With Boltzmann equation in r2SCAN, we obtain for ZnGaGeN3 [#4] a ratio of maximum to minimum directional lattice thermal conductivity at 300 K from the Boltzmann transport equation with the r2SCAN functional of 1.23, a 300 K lattice thermal conductivity (LTC) in the lowest-κ direction from r2SCAN Boltzmann transport calculations of 64.21 W/mK, a mean relative phonon linewidth at 300 K (BTE, r2SCAN) of 0.50 % and a lattice thermal conductivity (κxx + κyy + κzz)/3 at 300 K in r2SCAN of 70.9 W/mK.
Calculations on Be7B3 [#229] with DFT-r2SCAN yield a net magnetic moment μ of 0.0 Bohr magnetons per atom.
Calculations on Ni3Pt [#194] with OFR2 yield a mass density of 13.17 g/cc and a total density of states (TDOS) at EF of 1.69 per eV per atom.
With r2SCAN+rVV10, we obtain for In4Bi3Sb [#225] an enthalpy of formation of 0.0 eV atom⁻¹.